Simulation summary

| formula | case | theory | remark | distance from the Cl solute to the nearest Ru atom [Å] | distance from the Cl solute to the nearest Al atom [Å] | distance from the Cl solute to the nearest O atom [Å] | distance from the Cl solute to the nearest Si atom [Å] | QTAIM charge of the Cl solute [e] | Voronoi polyhedral volume of the Cl solute atom [Å^3] |
|---|---|---|---|---|---|---|---|---|---|
| Cl substituting for Al at the coincidence interface of RuAl(110) with O-terminated α-quartz SiO2(0001) | most stable site, one solute atom per 1.26 nm², matched at 10:6 surface cells, rotated by 0°, SiO2 strained by 1.1% and -1% | DFT (r2SCAN) | an idealized interface, with no sites tried inside the SiO2; the partner has distorted; may not be fully relaxed; the host has moments that may be an artifact; the interface was relaxed in a higher electronic state | 2.40 | 2.67 | 2.94 | 3.17 | -0.62 | 18.3 |